Computed values

compound; system; functional; result
gaseous VCl3(NHtBu); name: (tert-butylamido)trichlorovanadium; ωB97X-D3(BJ); "highest Hirshfeld spin population on one Cl atom 0.03; Hirshfeld spin population on the tert-butylamido ligand -0.07"
gaseous WCl5(py); name: pentachloro(pyridine)tungsten; ωB97X-D3(BJ); "highest Hirshfeld spin population on one Cl atom 0.08; Hirshfeld spin population on the pyridine ligand 0.02"